DFT-r2SCAN gives AlBBaO$_{6}$Ti [R3] (remark: doubtful: it includes the strain energy of another functional's geometry) a formation energy referenced to the R-3 phases of BaB$_{2}$TiO$_{6}$ and BaAl$_{2}$TiO$_{6}$ of 78.39 meV/atom.